crystal; system; method; remark; log10 of an upper bound on the high-pressure rate constant in s⁻¹ (200 °C); log10 of an upper bound on the high-pressure rate constant in s⁻¹ (300 °C); log10 of an upper bound on the high-pressure rate constant in s⁻¹ (400 °C)
gas-phase reaction GaMe2(iPr-amd) → GaMe2 + iPr-amd; iPr-amd: N,N'-diisopropylacetamidinato; a collision-limit estimate on r2SCAN-D4//PBE0-D3(BJ); not checked against measurements; -23.2; -15.6; -10.3